Calculated properties

[DFT-r2SCAN] calcium molybdenum ruthenium phosphide CaMoRuP2 (space group No. 119): reflectance trough wavelength = 560 nm, R at the reflectance dip = 40 %
[DFT-r2SCAN] iron nickel zinc nitride FeNi2ZnN (space group No. 123): reflectance trough wavelength = 470 nm, R at the reflectance dip = 35 %